Computed values

Calculations on cubic Ba16AsO15 (Im-3m) with r2SCAN0 yield a density of 5.91 g/cm³ and a formation energy with respect to competing phases of 97 meV atom⁻¹.
Calculations on the (11-20) surface of hexagonal YPt2B (P6_222) with r2SCAN meta-GGA yield a surface energy γ of 1.71 J/m².